First-principles data

r²SCAN run on MnCoB4 [Pbam] finished: volume = 8.2 Å3/atom
r²SCAN run on F6Li2Te [P31m, no. 157] finished: magnetic moment per atom = 0.00 μB/atom
GGA-PBE run on Ba2ZnF6 (barium zinc fluoride) [P-3m1, no. 164] finished: magnetic moment per atom = 0.00 μB/atom
r²SCAN run on SrCaMnSb2 (strontium calcium manganese antimonide) [Cc, no. 9], transition: Néel finished: magnetic disordering energy = 38 meV per spin, local magnetic moment ratio m_disordered/m_ordered = 101 %, P(spin-disordered) − P(spin-ordered) = 0.1 GPa